Calculated properties

With DFT (LDA), we obtain for HfN4TiZr2 [Imma] (Imma site ordering, fraction of unlike pairs = 62%) (remark: doubtful: it includes the strain energy of another functional's geometry) an energy relative to the Cmmm order of -4.515 meV/atom.
Calculations on VW [R-3m] with DFT (r2SCAN) (remark: doubtful: it includes the strain energy of another functional's geometry) yield an energy relative to the Cmmm order of 1.847 meV/atom.
With MACE-MPA-0 (machine-learned potential), we obtain for YScIn2N4 [P2/m] an energy relative to the Cmmm order of 6.086 meV/atom.
With MACE-MPA-0 (machine-learned potential), we obtain for HfTa [R-3m] an energy relative to the Cmmm order of 17.92 meV/atom.